- beryllium aluminum oxide [Pnma], (210) surface plane: r2SCAN surface energy 2.16 J/m²
- Fe3InGe2 [P6/mmm], (11-21) surface: r2SCAN surface energy 1.42 J/m²
- Ca3SnTe4 [P4/mmm], (111) surface: r2SCAN+rVV10 surface energy 0.49 J/m²
- MgZnSnO4 [P4_122], (001) surface plane: r2SCAN (remark: may be polar) surface energy 1.82 J/m²
- LaSnBi [Cmcm], (151) surface plane: r2SCAN+rVV10 surface energy 1.00 J/m²
- Ru3Ge7 [Im-3m], (321) surface: r2SCAN surface energy 1.32 J/m²
- molybdenum sulfide selenide [R3m], (10-17) surface plane: r2SCAN+D4 (remark: may be polar) surface energy 0.75 J/m²
- Th5Cu6 [Cmmm], (101) surface plane: r2SCAN surface energy 1.28 J/m²
- thortveitite-type Sc2Ge2O7 [C2/m], (111) surface: r2SCAN+rVV10 surface energy 1.28 J/m²
- Na2C2O4 [P21/c], (100) surface: r2SCAN+rVV10 surface energy 0.45 J/m²
- Rb12Au6O [R-3], (21-34) surface plane: r2SCAN+rVV10 (remark: perhaps lowered by a distortion) surface energy 0.19 J/m²
- TbNi2Ir3 [P6/mmm], (20-21) surface plane, spin-paired calculation: r2SCAN surface energy 2.27 J/m²
- HfH2Te [R3m], (10-11) surface plane: r2SCAN+rVV10 surface energy 0.79 J/m²
- InSnBr3 [R3c], (21-31) surface: r2SCAN+rVV10 surface energy 0.18 J/m²
- CuSi [Immm], (017) surface plane: r2SCAN (remark: perhaps lowered by a distortion) surface energy 0.97 J/m²
- ordered Mg0.5Zn0.5GeAs2 [I-4], (101) surface plane: r2SCAN+rVV10 surface energy 0.82 J/m²
- chalcopyrite-type LiPN2, (100) surface plane: r2SCAN+rVV10 surface energy 2.55 J/m²
- Ca5Au3 [I4/mcm], (112) surface plane: r2SCAN+rVV10 surface energy 0.76 J/m²
- Li2BaMg(PO4)2 [P-3], (0001) surface plane: r2SCAN surface energy 0.71 J/m²
- SrLaTa2O3N3 [P1], (010) surface plane: r2SCAN surface energy 1.41 J/m²
- Ni6GaSi [P4/mmm], (001) surface plane: r2SCAN surface energy 2.22 J/m²
- Ti3Nb2Mo [C2/m], (310) surface: r2SCAN surface energy 2.23 J/m²
- SnSe [I4mm], (310) surface: r2SCAN+rVV10 (remark: perhaps lowered by a distortion) surface energy 0.33 J/m²
- PrAuIn [P-62m], (10-10) surface: r2SCAN surface energy 1.17 J/m²